First-principles data

At the r²SCAN level, the (01-13) surface of BiSbTe4 (P3m1) (remark: may be polar) shows a surface energy γ of 0.33 J/m².

At the r²SCAN level, the (010) surface of thallium gold sulfide TlAuS (Pmma) shows a surface energy γ of 0.19 J/m².

According to GGA-PBEsol, the (331) surface of Ta-Mo-Ga-Sn compound Ta₈MoGa₂Sn (Cccm) has a surface energy γ of 2.20 J/m².

According to r²SCAN, the (423̄) surface of zinc beryllium telluride Zn₃Be₂Te₅ (C2) has a surface energy γ of 0.36 J/m².

At the r²SCAN+rVV10 level, the (310) surface of WOF₄ (I4) shows a surface energy γ of 0.17 J/m².

According to r²SCAN, the (112̄0) surface of Ti-In compound Ti₅In₃ (P6₃/mcm) (remark: perhaps lowered by a distortion) has a surface energy γ of 1.54 J/m².

At the r²SCAN+rVV10 level, the (001) surface of Cs4BeBiAs (P21/m) shows a surface energy γ of 0.18 J/m².

According to r²SCAN+rVV10, the (102) surface of mercury zinc telluride HgZnTe₂ (I4̄2d) has a surface energy γ of 0.34 J/m².